Compound  System  Functional  Remark  Core-level C 1s binding-energy shift (relative to C bonded to 3 H and Si in gaseous SiMe3(OEt)) [eV]
α-cristobalite SiO2(101) with 4.9 single silanols per nm²  C atom (in a molecule with no bond to the surface; bonded to 3 H and Si; one of 3 alike) of intact adsorbed SiMe3(OEt), coverage 0.61 per nm²  r2SCAN ΔSCF on r2SCAN+rVV10 geometries  not checked against measurements  -0.08